In3Ga3PAs5 in Cm, Al substituting for Ga (site 2 of 3), 1 in 9 | HSE | substitutional energy: -0.35 eV
intermetallic RhPdBi4(101) surface in P4/mmm, 3.9 Å film | r²SCAN | surface energy σ: 0.46 J/m2